Calculated properties

PbSn5Te6 (C2/m) by DFT (r2SCAN) => formation energy from the elements -0.30 eV atom⁻¹